First-principles data

[HSE06 hybrid DFT] Ba6Bi3IBr2 (C2/m): formation energy = -1.62 eV per atom